With HSE, we obtain for In6AsPS4 in C2/m a formation energy from the elements of -0.36 eV per atom. With PET-OMat-S (machine-learned potential), we obtain for Cd2Zn2SeTe3 in No. 156 a formation energy from the elements of -0.47 eV per atom. Calculations on TiNb5N6 in No. 189 with r2SCAN+D3(BJ) yield a formation energy from the elements of -1.47 eV per atom. Calculations on Ga4PAs2Sb in Pmm2 with PET-MAD-S 1.6 (machine-learned potential) yield a formation energy from the elements of -0.39 eV per atom. With SG4, we obtain for SrMg5P4 in P-3m1 a formation energy from the elements of -0.76 eV per atom. With PBEsol+D3(BJ), we obtain for SrCaMgTe3 in C2/c a formation energy from the elements of -1.46 eV per atom. Calculations on Li3CrMo2O6 in No. 12 with LDA (remark: not the ground state; doubtful: it includes the strain energy of another functional's geometry) yield a formation energy from the elements of -2.24 eV per atom. With MACE-MPA-0 (machine-learned potential), we obtain for BAsO4 in No. 216 a formation energy from the elements of -1.64 eV per atom. Calculations on MgZn2Cd3Se3Te3 in No. 8 with r²SCAN yield a formation energy from the elements of -0.72 eV per atom. With r²SCAN, we obtain for RuAl2 in No. 139 a formation energy from the elements of -0.76 eV per atom. Calculations on Cs2Na2Mg4SbAs3 in No. 107 with r2SCAN+rVV10 (remark: doubtful: it includes the strain energy of another functional's geometry) yield a formation energy from the elements of -0.76 eV per atom. With HSE, we obtain for PbSn4SeTe4 in I4mm a formation energy from the elements of -0.32 eV per atom.